Simulation summary

La3AuSnS7 (space group No. 173) by r²SCAN shifted to the HSE06 gap → RI (long-wavelength limit) 2.61, high-frequency relative permittivity 6.81, index of refraction at 589 nm 2.79, long-wavelength birefringence 0.069, birefringence Δn at 589 nm 0.080, ν_d 11
Na4BaSb2 (space group No. 166) by r²SCAN+rVV10 shifted to the HSE06 gap → RI (long-wavelength limit) 2.87, high-frequency relative permittivity 8.26, index of refraction at 589 nm 4.34, long-wavelength birefringence 0.051, birefringence Δn at 589 nm 0.069, lowest photon energy with direct absorption coefficient α_dir ≥ 1 μm⁻¹ 1.49 eV
Gd2NF3 (space group Ibam) by r²SCAN shifted to the HSE06 gap → RI (long-wavelength limit) 1.88, high-frequency relative permittivity 3.53, index of refraction at 589 nm 1.92, long-wavelength birefringence 0.066, birefringence Δn at 589 nm 0.075, ν_d 31
CoAsO2Cl (space group No. 11) by r²SCAN+U shifted to the HSE06 gap → RI (long-wavelength limit) 2.05, high-frequency relative permittivity 4.19, index of refraction at 589 nm 2.10, long-wavelength birefringence 0.120, birefringence Δn at 589 nm 0.131, ν_d 30
Nb3P6TeO24 (space group No. 146) by r²SCAN shifted to the HSE06 gap → RI (long-wavelength limit) 2.09, high-frequency relative permittivity 4.36, index of refraction at 589 nm 1.65, long-wavelength birefringence 0.211, birefringence Δn at 589 nm 0.321, lowest photon energy with direct absorption coefficient α_dir ≥ 1 μm⁻¹ 1.12 eV
Nd5Co2O12 (space group No. 1) by r²SCAN+U shifted to the HSE06 gap → RI (long-wavelength limit) 2.40, high-frequency relative permittivity 5.74, index of refraction at 589 nm 2.78, long-wavelength birefringence 0.238, birefringence Δn at 589 nm 0.906, lowest photon energy with direct absorption coefficient α_dir ≥ 1 μm⁻¹ 1.86 eV
Rb3HgCl5 (space group No. 140) by r²SCAN+rVV10 shifted to the HSE06 gap → RI (long-wavelength limit) 1.69, high-frequency relative permittivity 2.86, index of refraction at 589 nm 1.72, long-wavelength birefringence 0.019, birefringence Δn at 589 nm 0.021, ν_d 31
InAlMoO6 (space group No. 102) by r²SCAN shifted to the HSE06 gap → RI (long-wavelength limit) 2.33, high-frequency relative permittivity 5.42, index of refraction at 589 nm 2.47, long-wavelength birefringence 0.006, birefringence Δn at 589 nm 0.027, lowest photon energy with direct absorption coefficient α_dir ≥ 1 μm⁻¹ 3.18 eV
ordered Cs0.5Rb1.5CdGe (space group No. 6) by r²SCAN shifted to the HSE06 gap → RI (long-wavelength limit) 3.14, high-frequency relative permittivity 9.87, index of refraction at 589 nm 3.64, long-wavelength birefringence 0.583, birefringence Δn at 589 nm 1.488, lowest photon energy with direct absorption coefficient α_dir ≥ 1 μm⁻¹ 0.80 eV
Rb3PuNb2O8 (space group No. 164) by r²SCAN shifted to the HSE06 gap → RI (long-wavelength limit) 1.78, high-frequency relative permittivity 3.16, index of refraction at 589 nm 1.81, long-wavelength birefringence 0.039, birefringence Δn at 589 nm 0.034, ν_d 32
PbSnTe2 (space group R3m) by r²SCAN shifted to the HSE06 gap+SOC → RI (long-wavelength limit) 4.86, high-frequency relative permittivity 23.7, index of refraction at 589 nm 4.78, long-wavelength birefringence 0.338, birefringence Δn at 589 nm 0.306, lowest photon energy with direct absorption coefficient α_dir ≥ 1 μm⁻¹ 0.60 eV; vs measured: Pb0.50Sn0.50Te (alloy, Fm-3m): electronic permittivity 39.3 (4.5e+20 carriers per cm³, 300 K, p-type, infrared reflectivity)
Sr2Ru3O10 (space group No. 2) by r²SCAN shifted to the HSE06 gap → RI (long-wavelength limit) 3.22, high-frequency relative permittivity 10.4, index of refraction at 589 nm 3.42, long-wavelength birefringence 0.342, birefringence Δn at 589 nm 0.330, lowest photon energy with direct absorption coefficient α_dir ≥ 1 μm⁻¹ 1.23 eV
olivine-type Li2ZnI4 by r²SCAN+rVV10 shifted to the HSE06 gap → RI (long-wavelength limit) 2.03, high-frequency relative permittivity 4.12, index of refraction at 589 nm 2.09, long-wavelength birefringence 0.033, birefringence Δn at 589 nm 0.038, ν_d 23
BaScIO6 (space group No. 149) by r²SCAN shifted to the HSE06 gap → RI (long-wavelength limit) 1.80, high-frequency relative permittivity 3.23, index of refraction at 589 nm 1.82, long-wavelength birefringence 0.051, birefringence Δn at 589 nm 0.056, ν_d 42
CoInTiSe3 (space group No. 11) by r²SCAN shifted to the HSE06 gap → RI (long-wavelength limit) 3.72, high-frequency relative permittivity 13.8, index of refraction at 589 nm 3.81, long-wavelength birefringence 0.444, birefringence Δn at 589 nm 0.301, lowest photon energy with direct absorption coefficient α_dir ≥ 1 μm⁻¹ 1.04 eV
C30H28N2NiS4 (space group No. 2) by r²SCAN+rVV10 shifted to the HSE06 gap → RI (long-wavelength limit) 1.83, high-frequency relative permittivity 3.35, index of refraction at 589 nm 1.88, long-wavelength birefringence 0.302, birefringence Δn at 589 nm 0.342, ν_d 23